polar orthorhombic HfO$_{2}$ whose cation sites are 6.25% Al and 3.12% Si, with 1.56% of the O sites vacant to compensate, zero stress, single Hf$_{29}$Al$_{2}$SiO$_{63}$ SQS, single domain, axis 1 ∥ long axis, axis 3 ∥ P (fluorite reference) by r2SCAN+rVV10 (remark: not checked against measurements) → stress-form piezoelectric constant (e33) -1.66 C/m², stress-form piezoelectric constant (e31) -1.98 C/m², stress-form piezoelectric constant (e32) -1.55 C/m², stress-form piezoelectric constant (e15) -0.50 C/m², stress-form piezoelectric constant (e24) 0.83 C/m²
ZrO$_{2}$ (Pca2₁) doped with Ge at 9.38% of the cation sublattice, zero stress, single Zr$_{29}$Ge$_{3}$O$_{64}$ SQS, single domain, axis 1 ∥ long axis, axis 3 ∥ P (fluorite reference) by GGA-PBEsol (remark: not checked against measurements) → stress-form piezoelectric constant (e33) -1.84 C/m², stress-form piezoelectric constant (e31) -2.08 C/m², stress-form piezoelectric constant (e32) -2.05 C/m², stress-form piezoelectric constant (e15) -0.42 C/m², stress-form piezoelectric constant (e24) 1.33 C/m²
wurtzite AlN with Ca on 8.33% of the cation sites and Ti on 8.33% of the cation sites, (0001) film at -2% biaxial strain, one quasi-random Al40Ca4Ti4N48 cell, single domain by r²SCAN (remark: not checked against measurements) → stress-form piezoelectric constant (e33) 1.20 C/m², stress-form piezoelectric constant (e31) -0.62 C/m², stress-form piezoelectric constant (e15) -0.45 C/m², substrate-clamped piezoelectric coefficient (e$_{31}$,f) -1.03 C/m²
ZrO$_{2}$ (Pca2₁) doped with Ce at 12.5% of the cation sublattice, zero stress, single Zr$_{28}$Ce$_{4}$O$_{64}$ SQS, single domain, axis 1 ∥ long axis, axis 3 ∥ P (fluorite reference) by LDA (remark: not checked against measurements) → stress-form piezoelectric constant (e33) -1.90 C/m², stress-form piezoelectric constant (e31) -0.81 C/m², stress-form piezoelectric constant (e32) -1.53 C/m², stress-form piezoelectric constant (e15) -0.06 C/m², stress-form piezoelectric constant (e24) 0.80 C/m²
Zn and Hf co-doped wurtzite GaN (25% and 25% of cation sites, respectively), single-domain, fully relaxed Ga$_{24}$Zn$_{12}$Hf$_{12}$N$_{48}$ supercell, one special quasi-random structure by HSE (remark: not checked against measurements) → stress-form piezoelectric constant (e33) 2.48 C/m², stress-form piezoelectric constant (e31) -0.46 C/m², stress-form piezoelectric constant (e15) -0.23 C/m², substrate-clamped piezoelectric coefficient (e$_{31}$,f) -1.90 C/m²
wurtzite ZnO with Na on 4.17% of the cation sites and Ga on 4.17% of the cation sites, stress-free, one quasi-random Zn44Na2Ga2O48 cell, single domain by HSE (remark: not checked against measurements) → stress-form piezoelectric constant (e33) 1.14 C/m², stress-form piezoelectric constant (e31) -0.54 C/m², stress-form piezoelectric constant (e15) -0.42 C/m², substrate-clamped piezoelectric coefficient (e$_{31}$,f) -1.09 C/m²
wurtzite Al$_{0.67}$Sc$_{0.33}$N carrying Si on the cation sublattice at 2.08% site occupancy and C on the anion sublattice at 2.08% site occupancy, single-domain, fully relaxed Al$_{31}$Sc$_{16}$SiCN$_{47}$ supercell, one special quasi-random structure by GGA-PBEsol (remark: not checked against measurements) → stress-form piezoelectric constant (e33) 2.72 C/m², stress-form piezoelectric constant (e31) -0.80 C/m², stress-form piezoelectric constant (e15) -0.24 C/m², substrate-clamped piezoelectric coefficient (e$_{31}$,f) -2.73 C/m²
As-doped wurtzite Al$_{0.75}$Sc$_{0.25}$N (2.08% anion substitution), single-domain, fully relaxed Al$_{36}$Sc$_{12}$N$_{47}$As supercell, one special quasi-random structure by LDA (remark: not checked against measurements) → stress-form piezoelectric constant (e33) 2.39 C/m², stress-form piezoelectric constant (e31) -0.74 C/m², stress-form piezoelectric constant (e15) -0.28 C/m², substrate-clamped piezoelectric coefficient (e$_{31}$,f) -2.06 C/m²
wurtzite Al$_{0.75}$Sc$_{0.25}$N carrying Hf on the cation sublattice at 8.33% site occupancy and C on the anion sublattice at 8.33% site occupancy, single-domain, fully relaxed Al$_{32}$Sc$_{12}$Hf$_{4}$C$_{4}$N$_{44}$ supercell, one special quasi-random structure by r²SCAN (remark: not checked against measurements) → stress-form piezoelectric constant (e33) 2.50 C/m², stress-form piezoelectric constant (e31) -0.72 C/m², stress-form piezoelectric constant (e15) -0.21 C/m², substrate-clamped piezoelectric coefficient (e$_{31}$,f) -2.11 C/m²
beryllium-doped wurtzite ZnO (8.33% of cation sites), (0001) growth plane, +2% biaxial strain, one quasi-random Zn$_{44}$Be$_{4}$O$_{48}$ simulation cell, free of domain walls by GGA-PBEsol (remark: not checked against measurements) → stress-form piezoelectric constant (e33) 1.50 C/m², stress-form piezoelectric constant (e31) -0.45 C/m², stress-form piezoelectric constant (e15) -0.40 C/m², substrate-clamped piezoelectric coefficient (e$_{31}$,f) -1.25 C/m²
S-doped wurtzite ZnO (2.08% anion substitution), σ = 0, Zn$_{48}$O$_{47}$S supercell, monodomain by HSE (remark: not checked against measurements) → stress-form piezoelectric constant (e33) 1.14 C/m², stress-form piezoelectric constant (e31) -0.56 C/m², stress-form piezoelectric constant (e15) -0.43 C/m², substrate-clamped piezoelectric coefficient (e$_{31}$,f) -1.10 C/m²
wurtzite AlN with Zr on 6.25% of the cation sites and compensating vacancies on 2.08% of the cation sites, (0001) film at -1% biaxial strain, one quasi-random Al44Zr3N48 cell, single domain by GGA-PBEsol (remark: not checked against measurements) → stress-form piezoelectric constant (e33) 2.12 C/m², stress-form piezoelectric constant (e31) -0.71 C/m², stress-form piezoelectric constant (e15) -0.38 C/m², substrate-clamped piezoelectric coefficient (e$_{31}$,f) -1.48 C/m²